| crystal | symmetry | theory | result |
|---|---|---|---|
| Y$_2$AuGe | Amm2 | r2SCAN | V/N 23.8 Å³ per atom |
| C$_{14}$H$_{18}$Cl$_2$N$_2$O$_2$ | P-1 | r²SCAN+rVV10 | linear pressure coefficient of E$_g$ -69.4 meV/GPa; theoretical ∂E$_g$/∂(ln V) 0.99 eV; theoretical derivative of the smallest direct gap with respect to ln V 1.13 eV; B 14.3 GPa |
| La2Pd3PtAl2 | P3m1 | r2SCAN | Pt–Al nearest-neighbor distance 2.60 Å; Pd–Al nearest-neighbor distance 2.61 Å; La–Pd nearest-neighbor distance 3.09 Å; La–Pt nearest-neighbor distance 3.10 Å |
| Li$_6$NBrCl$_2$ | C2/m | r²SCAN shifted to the HSE06 gap | threshold energy for direct absorption of 1 per micrometer 3.76 eV; theoretical onset–gap separation (E$_{onset}$ − E$_{gap}$) 0.13 eV; threshold energy for direct absorption of 10 per micrometer 4.34 eV; absorption coefficient at 589 nm from direct transitions 0.00 per μm; maximum theoretical PV efficiency for a 0.5-micrometer-thick absorber (direct absorption only) 0.4 % |
| CuSnAs2 | Pmn21 | r2SCAN | CIELAB lightness 67; CIELAB red-green coordinate a* 3; CIELAB b* 1; CIELAB chroma 3 |
| LiIn$_2$NpBr$_6$ | P2$_1$/c | r²SCAN+U | total magnetic moment per atom 0.40 Bohr magnetons per atom |
| Li$_2$NpCl$_6$ | P4$_2$/mnm | r2SCAN | electron density-of-states effective mass 19 m_0; N$_C$ (300 K) 2.1e+21 cm^-3; splitting between the lowest CB and the next like-spin CB 0.00 eV; valence-band hole effective mass 13 m_0; density of states effective mass of holes 8.4 m_0; effective valence band density of states (300 K) 6.1e+20 cm^-3 |
| Ni$_2$AuSn | Pmmn | r2SCAN | free-carrier plasma frequency 6.01 eV; √⟨v_F²⟩ 6.25 ×10⁵ m/s; product of electrical resistivity ρ and carrier mean free path λ 8.80 ×10⁻¹⁶ Ω m²; ω$_p$,min 5.63 eV; highest plasma frequency ω$_p$ in any direction 6.33 eV; product of bulk resistivity and mean free path (ρ$_{0λ}$) along the optimal axis 8.06 ×10⁻¹⁶ Ω m² |